rev-vdW-DF2 predicts that bond scission in (CH3)2NNH2* to give N(CH3)2* and NH2* on Ru(0001) with a pre-existing PF3 adlayer of density 2.9 nm⁻² (1.02 nm² cell) (remark: this method missed its lab check on clean surfaces' barriers) has a forward barrier E_a,fwd, referenced to the adsorbed reactant of 0.48 eV and a change in transition-state energy from the clean surface, with both energies relative to the gas of -0.20 eV.

PBEsol ΔSCF on r2SCAN+rVV10 geometries gives a surface Ti atom (bonded to 3 N, and to O of the adsorbate; 0.7 Å above the adsorbate-free surface's top heavy atom) beside reacted H2O2 (split into O (on Ti) and H2O (with no bond to the surface)) on TiN(111) with a full NH adlayer extending the nitrogen sublattice (coverage 1.08 per nm²) (remark: its lab check passed, but had no case like this; an idealized termination; other products may be lower) a XPS chemical shift of Ti 2p3/2 from the substrate component of 0.40 eV.